Calculated properties

crystal; system; theory; remark; shortest Ge–Te distance around Ge (×4) [Å]; force constant k of the Ge–Te stretch (4 nearest Te atoms) [eV/Å²]
ZnTe; Ge incorporated on the Zn sublattice (Ge_Zn), neutral; PBEsol; from a small supercell, whose images affect the defect strongly; 2.83; 3.8